{"compound": "ferroelectric o-phase (Pca21) HfO₂ (111) layer between two grounded Ru (0001) contacts", "system": "6 cation planes thick, hcp Ru strained to fit the film, abrupt single-domain model, polarization counted from cubic fluorite, polarized from bottom to top, with one O vacancy just under cation plane 6 from the bottom (by its place in the cubic fluorite), on a site that is threefold in the bulk, one per 45 Å², neutral cell, planes counted from the interface that the polarization points away from", "method": "r²SCAN+rVV10", "remark": "not checked against measurements", "defect-induced band shift relative to the Fermi level in cation plane 1 [eV]": -0.07, "defect-induced band shift relative to the Fermi level in cation plane 2 [eV]": -0.21, "defect-induced band shift relative to the Fermi level in cation plane 3 [eV]": -0.35, "defect-induced band shift relative to the Fermi level in cation plane 4 [eV]": -0.46, "defect-induced band shift relative to the Fermi level in cation plane 5 [eV]": -0.55, "defect-induced band shift relative to the Fermi level in cation plane 6 [eV]": 0.02}
{"compound": "a shorted capacitor of polar (Pca21) Hf0.5Zr0.5O2 (001) between Ti-ended TiN(111) electrodes", "system": "8 cation planes thick, ordered alloy, rock-salt TiN strained to fit the film, abrupt single-domain model, polarization counted from cubic fluorite, polarized from bottom to top, with one O vacancy in the outermost layer at the bottom interface, one per 79 Å², neutral cell, planes counted from the interface that the polarization points away from", "method": "r²SCAN+rVV10", "remark": "not checked against measurements; the film became distorted at an interface", "defect-induced band shift relative to the Fermi level in cation plane 1 [eV]": 0.06, "defect-induced band shift relative to the Fermi level in cation plane 2 [eV]": -0.06, "defect-induced band shift relative to the Fermi level in cation plane 3 [eV]": -0.04, "defect-induced band shift relative to the Fermi level in cation plane 4 [eV]": -0.03, "defect-induced band shift relative to the Fermi level in cation plane 5 [eV]": -0.03}